1. CsLuMnSe3 (Cmcm): r2SCAN+rVV10 electron effective mass along [001] 1.3 m0, electron effective mass me* along the a direction 2.0 m0, me*[010] 22 m0
2. Li2UNbO6 (P21/c): r2SCAN+U DOS effective mass md* of the conduction band 1.5 m0, effective DOS Nc (T = 300 K) 4.8e+19 cm⁻³, energy separation to the next conduction band of the same spin 0.12 eV, hole DOS effective mass 40 m0, VB effective density of states at 300 K 6.4e+21 cm⁻³, ΔE to next VB (same spin) 0.00 eV
3. Y5BiSb4 (Immm): r2SCAN+rVV10 Im ε_inter at ħω = 3 eV 11, Im ε_inter at ħω = 5 eV 10
4. Bi2GeS4 (Pnma): r2SCAN+rVV10 CBM effective mass 0.35 m0
5. Ta4NbSn2 (R-3m): r2SCAN reflectance at 450 nm 50 %, reflectance at 550 nm 49 %, reflectance at 633 nm 53 %, reflectance at 650 nm 54 %
6. Hf2Ni2Pd (P4/mbm): r2SCAN ħω_p (intraband, unscreened) 3.75 eV, minimum unscreened plasma energy over polarizations 3.34 eV, lowest plasmon frequency 10.76 eV, LSPR quality factor −ε′/ε″ (λ = 633 nm) 0.10, solar absorptivity of the opaque material 42 %, visible light transmittance of a 10 nm film 28 %
7. Sc5GaSn3 (P63/mcm): r2SCAN per-atom electron population of the occupied Sc(3d) states 1.9, centre of gravity of the occupied Sc 3d states with respect to the Fermi energy -1.53 eV, per-atom electron population of the occupied Ga(4s) states 1.3, centre of gravity of the occupied Ga 4s states with respect to the Fermi energy -6.30 eV, per-atom electron population of the occupied Ga(4p) states 2.3, centre of gravity of the occupied Ga 4p states with respect to the Fermi energy -2.43 eV
8. Ca3Ti5O12 (C2/c): r2SCAN+U mean atoms-in-molecules (AIM) charge on Ca 1.62 e, mean atoms-in-molecules (AIM) charge on Ti 2.19 e, mean atoms-in-molecules (AIM) charge on O -1.32 e
9. Ti4Mo2Al3C3 (C2/c): r2SCAN density of states at the Fermi level 0.34 per eV per atom
10. Mg6Ni16Si7 (Fm-3m): r2SCAN bulk modulus B 166 GPa
11. CeAcPa2O8 (I-4m2): r2SCAN mean atoms-in-molecules (AIM) charge on Ce 2.20 e, mean atoms-in-molecules (AIM) charge on Ac 2.28 e, mean atoms-in-molecules (AIM) charge on Pa 2.95 e, mean atoms-in-molecules (AIM) charge on O -1.30 e
12. NiCu (C2/m): r2SCAN G 68.5 GPa, E 184 GPa, Poisson's ratio ν 0.34, calculated density 9.30 g/cm3, bulk modulus B 191 GPa, AU 0.41 [measured: Cu0.5Ni0.5 (alloy, Fm-3m): Young's modulus = 200 GPa (film, homogeneous annealed foil, (111) texture, in-plane, microtensile test)]